crystal	symmetry	case	method	remark	result
MgO	Fm-3m, No. 225	zirconium-on-magnesium substitution (ZrMg), charge 0, spin 1, about D4h symmetry, nucleus: O with 6 Mg at 2.08 to 2.12 Å, 4.73 Å from the atom with the most spin, mean of 8 alike	DD-PBE0 on HSE06 geometries	-	Fermi contact hyperfine coupling a<sub>iso</sub> of ¹⁷O -0.45 MHz; ¹⁷O anisotropic HFCC A<sub>aniso</sub> (A∥ = A<sub>iso</sub> + 2A_aniso) -0.13 MHz; ¹⁷O quadrupolar coupling constant C<sub>Q</sub> 0.31 MHz; atomic spin population (Voronoi partitioning) 0.001 electrons
diamond cubic Si	-	zinc–platinum defect pair (ZnSi–PtSi), charge -1, spin 1/2, about Cs symmetry, nucleus: Si with 1 Pt at 2.34 Å and 3 Si at 2.35 to 2.36 Å, 2.34 Å from the atom with the most spin	PBEsol on HSE06 geometries	sensitive to the k-mesh	atomic spin population (Voronoi partitioning) 0.078 electrons